Calculated properties

ZrP2O6F2 (P-3m1) was studied in r2SCAN+D3(BJ) (remark: doubtful), where its c lattice constant equals 5.809 Å.

Al₇As₄Sb₃ (R3m) was studied in DFT (PBEsol), where its compression modulus equals 62 GPa.

Cd2Pb3S2Te3 (R3m) was studied in PET-OMAD-S+D3(BJ) (machine-learned potential), where its V/N equals 34.5 Å3/atom.

Within PBEsol+DMFT, FePtCoNi₅ (P4/mmm) is found to have a highest long-lived on-site d-electron moment in the paramagnetic (PM) phase of 2.562 μ_B and a maximum instantaneous local moment of a d shell of 2.775 μ_B.

RbLiMgS₂ (I4̄m2) was studied in DFT (PBEsol), where its lowest Γ-point phonon frequency excluding acoustic modes (imaginary reported as negative) equals 59.81 cm⁻¹, its ⟨ε_∞⟩ equals 3.846, its κ_l,avg (300 K) equals 2.154 W/mK, its lattice thermal conductivity perpendicular to the c axis at 300 K equals 2.773 W/mK, its lattice thermal conductivity parallel to c (300 K) equals 0.914 W/mK and its average κ_L at 300 K (isotopically pure) equals 2.215 W/mK.

Within vdW-DF-cx, RaPbSe₂ (R3̄m) is found to have a calculated minimum vertical band gap of 1.499 eV.

Within PET-OMat-S (machine-learned potential), Hf2V (P4/nmm) is found to have a highest phonon frequency at q = 0 for the cell used in the calculation of 257.1 cm⁻¹.

Within DFT (PBEsol), L12 ZrRh₃ (Pm3̄m) is found to have a lowest Γ-point phonon frequency excluding acoustic modes (imaginary reported as negative) of 157.2 cm⁻¹, an electron-phonon interaction constant lambda of 0.388 and a mean free path of electrons at 300 K of 7.463 nm.